Ti3MoC4 (R-3m), (11-20) face, 7.6-Å-thick slab
functional: rev-vdW-DF2
remark: doubtful: it includes the strain energy of another functional's geometry
surface energy σ: 3.68 J m-2

U2Pt2In (P4_2/mnm), (1 0 0) face, 7.4-Å-thick slab
functional: DFT (LDA)
vacuum work function: 3.64 eV

In4PAs2Sb (P-42m), neutral As-on-Sb antisite, 32-atom cell
functional: DFT-HSE06
calculated maximum gap around the Fermi energy: 0.287 eV
calculated electronic gap between occupied and empty levels: 0.287 eV

half-Heusler TiPtGe (F-43m), Br substituting for Ge, 1 in 8
functional: DFT-PBEsol
remark: doubtful: the moment doesn't fit the electron count, so bands are partly filled on this k-mesh
M_tot per cell: 0.541 Bohr magnetons
maximum site-projected spin moment: 0.074 Bohr magnetons

W4Mo3 (C2/m), (0 0 1) face, 10.4-Å-thick slab
functional: DFT-r2SCAN
DOS within ~0.2 eV of EF: 0.797 states/eV per atom

ScZrF6 (Fm-3m), Nb_{Zr}, 1 out of 4
functional: WC
remark: doubtful: it includes the strain energy of another functional's geometry
substitutional energy: 3.27 eV

Cd5ZnS4Te2 (P3m1), Se_{Te} (site 2 of 2), 1 out of 8
functional: DFT-PBEsol
substitutional energy: -0.60 eV

YPd3Au4 (Immm), (1 0 0) face, 9.9-Å-thick slab
functional: r²SCAN+SOC
surface energy σ: 1.38 J m-2

BeZnS2 (Cm), (0 1 0) face, 7.2-Å-thick slab
functional: DFT-HSE06
surface energy σ: 0.49 J m-2

ordered Ga0.8Al0.2Sb (I-4m2), Te_{Sb} (site 1 of 3), 1 out of 15
functional: PET-OMat-S (machine-learned potential)
substitutional energy: -0.12 eV

Rb3Lu2ScPo6 (C2/m)
functional: DFT-r2SCAN
V/N: 38.3 Å3/atom

La2ScZn (P4mm), (1 1 0) face, 5.0-Å-thick slab
functional: r²SCAN+SOC
vacuum work function: 3.01 eV

Rh4PtGa5 (P4/mmm), (1 1 0) face, 8.3-Å-thick slab
functional: DFT-HSE06
calculated bandgap energy: 0.00 eV

La8Sb5Te (I-4), neutral Vac_{La} (site 1 of 2), 28-atom host supercell
functional: vdW-DF3-opt2
DOS within ~0.4 eV of EF: 0.901 states/eV per atom

CaCu6O8 (Fm-3m), neutral H_{i}, 30-atom cell, chemical potentials of the pure elements
functional: DFT-PBEsol
E_form: -0.99 eV

Mg2LaPt2 (P4/mmm), neutral Vac_{Mg}, 30-atom host supercell
functional: DFT-HSE06
DOS within ~0.4 eV of EF: 0.416 states/eV per atom

Ca3Pd2Au (Cmmm)
functional: r²SCAN+SOC
E_form: -0.72 eV atom⁻¹

MnPt3 (P6_3/mmc)
functional: DFT-r2SCAN
net magnetic moment μ: 1.08 μB per atom
experiment: MnPt3 (Cu3Au type, Pm-3m): saturation moment per atom 1.01 μB (0 K, ordered state)

CsRbK4Br6 (C2/m)
functional: DFT-r2SCAN
V/N: 38.9 Å3/atom

Hg2Al7InSb8Te2 (Pm)
functional: DFT-PBEsol
E_form: -0.11 eV atom⁻¹

Fr2RbNbTe4 (I-42m), neutral Rb-on-Fr antisite, 32-atom cell
functional: DFT-HSE06
mean radial displacement of the defect's first coordination shell (positive outward): -0.140 Å
largest displacement of a host atom: 0.171 Å

HfCuSn (P4/nmm)
functional: DFT-PBEsol
DOS within ~0.4 eV of EF: 0.417 states/eV per atom

Si4C3Ge (Pmc2_1), neutral Vac_{Ge}, 32-atom cell, chemical potentials of the pure elements
functional: DFT (LDA)
remark: doubtful: it includes the strain energy of another functional's geometry
E_form: 3.18 eV

Zr7CrN8 (R-3m), neutral Cr-on-Zr antisite (site 1 of 4), 48-atom cell, from the pure elements
functional: r²SCAN+rVV10
remark: doubtful: it includes the strain energy of another functional's geometry
E_form: 2.99 eV

Na2PtTe2 (Cmc2_1), (0 1 0) face, 11.4-Å-thick slab
functional: DFT-PBEsol
valence band maximum below the vacuum level: 4.39 eV

β-Na2ThF6, (10-10) face, 20.7-Å-thick slab
functional: DFT-HSE06
surface energy σ: 0.25 J m-2

ilmenite-type nickel titanium oxide, Si_{Ni}, 1 out of 8
functional: DFT-r2SCAN
remark: not the ground state
M_tot per cell: 12 Bohr magnetons
maximum site-projected spin moment: 1.589 Bohr magnetons

Sr3InAlSi2 (Imm2), (0 1 0) face, 9.5-Å-thick slab
functional: r²SCAN+SOC
DOS within ~0.2 eV of EF: 0.477 states/eV per atom

ZnMoF6 (C2/m)
functional: DFT-HSE06
calculated bandgap energy: 2.22 eV

VRuCoGa (F-43m), (110) surface, 6.2 Å film
functional: DFT-PBEsol
surface energy σ: 2.24 J m-2

TiAl3-type Pd3In (I4/mmm), Pb substituting for In, 1 in 8
functional: DFT-r2SCAN
substitutional energy: 0.77 eV

LaAgZn2 (Pnma), (0 0 1) face, 5.1-Å-thick slab
functional: DFT-PBEsol
vacuum work function: 2.87 eV